| crystal | space group | case | theory | remark | result | expt. |
|---|---|---|---|---|---|---|
| Ba3GeO | Pm-3m | - | r2SCAN+rVV10 | - | density 5.45 g/cm^3; decomposition energy ΔEd (compound minus competing phases) 35 meV/atom; atomization energy per atom 4.25 eV/atom; Fermi-level density of states 0.02 per eV per atom | - |
| BrCl | Pbam | - | HSE06 | - | calculated band-gap energy 2.51 eV | - |
| La2O2(SO4) | C2/c | - | r2SCAN | - | net spin moment 0.00 μ_B/atom | - |
| Ti3Re4Si2 | P-6 | - | r2SCAN | - | E_form -0.41 eV/atom | - |
| Li2AlNbO5 | P4/nmm | - | r2SCAN+D4 | - | net spin moment 0.00 μ_B/atom | - |
| Ba3Au | R-3 | - | r2SCAN | - | E_form -0.42 eV/atom | - |
| Na2WTcO6 | P21/c | - | r2SCAN | - | cell volume per atom 11.3 Å³ per atom | - |
| PdAu2I2Cl2 | P-1 | - | r2SCAN+rVV10 | - | density 7.13 g/cm^3; decomposition energy ΔEd (compound minus competing phases) 42 meV/atom; atomization energy per atom 2.80 eV/atom | - |
| ThMnPdSi2 | P42/mmc | - | r2SCAN | - | cell volume per atom 17.7 Å³ per atom | - |
| ThPtGe | P63mc | compare: mixture | PBE against the same mixture | - | E(compound) − E(competing-phase mixture) in DFT-PBE -78 meV/atom | - |
| Rb2LiGaF6 | P-3m1 | - | r2SCAN | - | net spin moment 0.00 μ_B/atom | - |
| La2BrCl2 | C2/m | - | r2SCAN+rVV10 | - | density 4.34 g/cm^3; atomization energy per atom 4.63 eV/atom | - |
| Sc3Sn2 | Pnma | - | r2SCAN | the magnetic order is undecided | net spin moment 0.16 μ_B/atom | - |
| Co3B | I-4 | - | r2SCAN | - | net spin moment 1.13 μ_B/atom | Co3B (Fe3C type, Pnma): saturation moment per atom 0.84 μB (bulk magnetic measurements) |
| BiAuI4 | P2/m | - | PBE | - | density 5.73 g/cm^3; decomposition energy ΔEd (compound minus competing phases) 127 meV/atom; atomization energy per atom 2.02 eV/atom | - |
| CaPbLa2O6 | P21/c | - | r2SCAN | - | net spin moment 0.00 μ_B/atom | - |
| TlMnPO4 | Pna21 | - | r2SCAN+U | - | cell volume per atom 15.6 Å³ per atom | - |
| Cs2C2O4(CO3) | P21 | - | r2SCAN | - | E_form -1.57 eV/atom | - |
| Cs2PdF4 | I4/mmm | - | r2SCAN | - | density 5.28 g/cm^3; decomposition energy ΔEd (compound minus competing phases) 13 meV/atom; atomization energy per atom 3.65 eV/atom | - |
| Bi(N3)3 | P-1 | - | HSE06 | - | calculated band-gap energy 2.99 eV | - |
| LaRh3Be2 | P6/mmm | - | r2SCAN | - | density 8.75 g/cm^3; decomposition energy ΔEd (compound minus competing phases) -3 meV/atom; Fermi-level density of states 0.41 per eV per atom | - |
| LuCoGe3 | Cmmm | - | r2SCAN | - | cell volume per atom 17.3 Å³ per atom | - |
| NbIrGe | Pnma | - | PBE | - | modulus of elasticity in shear 93.1 GPa; Young's modulus of elasticity 245 GPa | - |
| HgCd3Se2I4 | Pm | - | HSE06 | - | E_form -0.62 eV/atom | - |